First-principles data

1. hydroxylated α-Al2O3(0001), with 5.1 terminal OH and 5.1 bridging OH per nm², surface Al atom (bonded to 4 O, and to O of the adsorbate; 1.5 Å below the adsorbate-free surface's top heavy atom) beside intact adsorbed acetylacetone (enol), coverage 0.73 per nm²: r2SCAN+rVV10 (remark: a bond of the surface opens) d_min(Al–O) 1.76 Å, longest Al–O bond length 1.97 Å, interatomic distance of the Al-O bond (substrate to adsorbate) 1.85 Å